{"compound": "NaLi2LaP2", "space_group": "P-3m1", "system": "(11-20) surface, 10.7 Å film", "method": "hybrid DFT (HSE06)", "surface energy [J/m2]": 0.93}
{"compound": "(110)-oriented Ca₄Mg surface", "space_group": "I4/m, no. 87", "system": "20.3-Å-thick slab", "method": "DFT (r2SCAN)", "work function [eV]": 2.92}